Crystal & Space group & Method & Result \\
\hline
(010)-oriented TiVW$_{2}$ surface & Immm, #71 & r²SCAN & work function 4.77 eV \\
(001)-oriented CaEuTbNbO$_{6}$ surface & P$\bar{1}$, #2 & r²SCAN & surface energy 1.15 J/m2 \\
BaLa$_{2}$Sc$_{2}$O$_{7}$ & P4$_{2}$/mnm, #136 & G0W0 with spin-orbit coupling & calculated band gap 6.12 eV \\
(1$\bar{1}$0)-oriented Rb$_{2}$Pb$_{4}$O$_{7}$ surface & P$\bar{1}$, #2 & r²SCAN & surface energy 0.47 J/m2 \\
Na$_{2}$AgP & Cmcm, #63 & r2SCAN's bands fitted to HSE06's (with spin-orbit coupling) & band gap of the bands used, in HSE06 with spin-orbit coupling 1.25 eV \\
MgSnSb2 & I-42d & r2SCAN+rVV10 & lattice thermal conductivity in its best direction at 300 K by the Boltzmann equation in r2SCAN 7.93 W/(m K) \\
PrCa2NaF8 & I4/mmm & r2SCAN+rVV10 & formation energy -4.13 eV/atom \\
GaTi4S8 & F-43m & r²SCAN & largest atomic moment 0.47 μB; magnetisation 0.00 T; size of the spin polarisation at Fermi level 0.00 %; lead of parallel spins over the best other order -13 meV per magnetic atom \\